monoclinic Bi2O4Sr (C2/m)
functional: DFT (LDA)
calculated widest DOS gap near the Fermi level EF: 2.585 eV
calculated HOMO-LUMO gap: 2.585 eV